Calculated properties

Compound	Space group	System	Method	Remark	Result
YbFe₄Ge₂	P4₂/mnm	-	rMS-RPBEl	4f moments left out	density of states within about 0.4 eV of the Fermi level 0.829 states/eV per atom; spin polarisation near the Fermi level -23.00 %; largest spin moment on one atom 1.864 μB
Pd2Au8Ag	C2/m	-	SG4	-	density of states within about 0.4 eV of the Fermi level 0.328 states/eV per atom
CaZn₁₁	I4₁/amd	-	r2SCAN	-	density of states within about 0.4 eV of the Fermi level 0.182 states/eV per atom
CrSn₂	Fddd	-	TASK	not the ground state	density of states within about 0.4 eV of the Fermi level 0.475 states/eV per atom; spin polarisation near the Fermi level 9.41 %; largest spin moment on one atom 3.888 μB
MoIr2Al8	Immm	neutral Al-on-Ir antisite, 44-atom cell	HSE06	-	density of states within about 0.4 eV of the Fermi level 0.237 states/eV per atom
HfTiTe2	P-62m	-	rev-vdW-DF2	-	density of states within about 0.4 eV of the Fermi level 0.412 states/eV per atom
Mg₃Si₂	P4/mbm	-	optPBE-vdW	-	density of states within about 0.4 eV of the Fermi level 0.290 states/eV per atom
LaFeCN	P4/nmm	Co substituting for Fe, 1 in 8	LDA	-	density of states within about 0.4 eV of the Fermi level 0.364 states/eV per atom
MgHg2Hf3Ti3Ag3	Cmm2	-	PBEsol	-	density of states within about 0.4 eV of the Fermi level 0.639 states/eV per atom; shear modulus (Hill average) 44.86 GPa; Young's modulus (Hill average) 118.2 GPa; highest zone-centre vibration of the computed cell 255.1 cm⁻¹; energy of mixing from MgHfTiAg and HgHfTiAg in the P4mm structure -24.88 meV/atom; Poisson's ratio (Hill average) 0.318
Zr4CuC2	Cmcm	neutral B interstitial, 28-atom cell	r²SCAN+SOC	-	density of states within about 0.4 eV of the Fermi level 0.551 states/eV per atom
Zr5Rh2Pt	Fmmm	Ag substituting for Rh, 1 in 8	SOGGA11	-	density of states within about 0.4 eV of the Fermi level 1.086 states/eV per atom
IrRhNi₂Al₄	P4/mmm	Fe_Ni defect, 1 in 8	r2SCAN	-	density of states within about 0.4 eV of the Fermi level 0.365 states/eV per atom; spin polarisation near the Fermi level 4.55 %; net spin moment of the cell 1.556 μB; largest spin moment on one atom 1.411 μB